Calculated properties

We ran PBE on PtCoFe2 (space group Pmm2) and found that its V/N is 12.7 Å³ per atom.
We ran HSE06 on calcium sulfate (space group F-43m) and found that its theoretical minimum vertical band gap is 6.568 eV.
When AlMnBa2O5 (space group Imma) is calculated with PBE+U, the magnetic moment per atom is 0.44 μ_B/atom.
When rutile ZnF2 (space group P42/mnm) is calculated with HSE06@PBE, the theoretical bandgap energy is 6.06 eV. When it is measured, the band gap is 7.0 eV.
When TaWMoN3 (space group P-6) is calculated with PBEsol, the lattice parameter along the a axis is 5.128 Å, the lattice parameter c is 2.866 Å, the volumetric mass density is 12.79 g/cm3 and the average distance from each atom to its closest neighbor is 2.055 Å.
We ran PET-OMat-S (machine-learned potential) on orthorhombic magnesium silicon nitride (uniaxial strain ε = +2.4% along [010]) and found that its V/N is 10.9 Å³ per atom.
We ran SevenNet-0+D3(BJ) (machine-learned potential) on ordered AlP0.5As0.5 (space group R3m) and found that its formation enthalpy is -0.51 eV per atom.
We ran PBE on W2Ta (space group Fmmm) (uniaxial strain ε = +2.4% along [001]) and found that its mean density of states in a window of roughly ±0.2 eV centred on EF is 0.450 states/eV per atom and its mean Fermi speed is 7.635 10⁵ m/s.